First-principles data

When ZrTi₃SO₇ (#8) is calculated with r2SCAN (remark: doubtful: it includes the strain energy of another functional's geometry), the ΔE_mix vs. Cm ZrTi₃O₈ and Cm ZrTi₃S₈ is 119.2 meV atom⁻¹.